compound, theory, remark, result
Sn0.51Ga0.3Hf0.19O1.85 glass, r²SCAN+rVV10, a learned potential made the glass; this method failed its lab check; its conductivities tend to be low, Allen-Feldman thermal conductivity (100 K) 0.421 W/(m K); Allen-Feldman thermal conductivity (150 K) 0.573 W/(m K); Allen-Feldman thermal conductivity (200 K) 0.682 W/(m K); Allen-Feldman thermal conductivity (250 K) 0.760 W/(m K); Allen-Feldman thermal conductivity (400 K) 0.886 W/(m K); Allen-Feldman thermal conductivity (500 K) 0.925 W/(m K)
"hafnium aluminum oxynitride glass (Al/(Hf+Al) = 0.12, N/(N+O) = 0.5)", r²SCAN+rVV10, a learned potential made the glass; this method failed its lab check; its conductivities tend to be low, Allen-Feldman thermal conductivity (100 K) 0.395 W/(m K); Allen-Feldman thermal conductivity (150 K) 0.537 W/(m K); Allen-Feldman thermal conductivity (200 K) 0.651 W/(m K); Allen-Feldman thermal conductivity (250 K) 0.739 W/(m K); Allen-Feldman thermal conductivity (400 K) 0.886 W/(m K); Allen-Feldman thermal conductivity (500 K) 0.933 W/(m K)
amorphous Ca60Al30Ga10, r²SCAN, a learned potential made the glass; this method failed its lab check, total thermal conductivity (600 K) 6.37 W/(m K)
"hafnium zirconium oxynitride glass (Zr/(Hf+Zr) = 0.34, N/(N+O) = 0.49)", r²SCAN+rVV10, a learned potential made the glass, density 8.535 g/cm³; Young's modulus 162.363 GPa; mean coordination of the cations 5.895; mean bond length 2.144 Å; formation energy -2.694 eV/atom
"hafnium zirconium aluminum oxynitride glass (Zr/(Hf+Zr+Al) = 0.4, Al/(Hf+Zr+Al) = 0.13, N/(N+O) = 0.28)", r²SCAN, a learned potential made the glass, static dielectric constant 21.692
Ge0.42Se0.23S0.35 glass, r²SCAN+rVV10, a learned potential made the glass, density 3.833 g/cm³; Young's modulus 25.183 GPa; mean coordination 2.817; mean bond length 2.346 Å; formation energy -0.206 eV/atom
amorphous La56Al44 oxide, r²SCAN+rVV10, a learned potential made the glass, density 5.13 g/cm³
"silicon aluminum oxynitride glass (Al/(Si+Al) = 0.35, N/(N+O) = 0.53)", r²SCAN+rVV10, a learned potential made the glass; this method failed its lab check; its conductivities tend to be low, Allen-Feldman thermal conductivity (100 K) 0.490 W/(m K); Allen-Feldman thermal conductivity (150 K) 0.765 W/(m K); Allen-Feldman thermal conductivity (200 K) 0.972 W/(m K); Allen-Feldman thermal conductivity (250 K) 1.13 W/(m K); Allen-Feldman thermal conductivity (400 K) 1.39 W/(m K); Allen-Feldman thermal conductivity (500 K) 1.49 W/(m K)
"silicon aluminum oxynitride glass (Al/(Si+Al) = 0.07, N/(N+O) = 0.48)", r²SCAN+rVV10, a learned potential made the glass, electronic dielectric constant 3.07; static dielectric constant 6.23
amorphous Zr66.7Co33.3, r²SCAN, a learned potential made the glass, density 7.16 g/cm³
As0.07Se0.73S0.2 glass, r²SCAN with HSE06's shift, a learned potential made the glass, refractive index at 1550 nm 2.529
Al0.78P0.22O1.72 glass, r²SCAN+rVV10, a learned potential made the glass, density 2.89 g/cm³